hydroxylated (-111) facet of m-HfO2 bearing 2.3 terminal and 2.3 bridging OH groups plus 2.3 adsorbed H2O per nm², F atom (bonded to Mo; one of 2 alike) of intact adsorbed MoF6, coverage 0.76 per nm² by r2SCAN+rVV10 (remark: a bond of the surface opens) => F-Mo bond distance 1.86 Å, height h above the top non-H atom of the adsorbate-free slab 1.9 Å